Simulation summary

Compound	Symmetry	Method	Volume-normalized absorption cross section of a small nanosphere in water (400–700 nm) [μm²/μm³]	Volume-normalized absorption cross section of a small nanosphere in water (700–1350 nm) [μm²/μm³]
CrCoIr6	P4/mmm, No. 123	DFT (r2SCAN)	7.5	2.7